Calculated properties

Within r²SCAN, a neutral Pt-on-S antisite defect (Pt_S) (next to 1 Pt and 1 S) in BaPtS₆ (space group P-1) (supercell of 24 atoms) is found to have a mean outward shift of the defect site's first shell of neighbours of -0.423 Å and a largest shift of a host atom of 0.831 Å.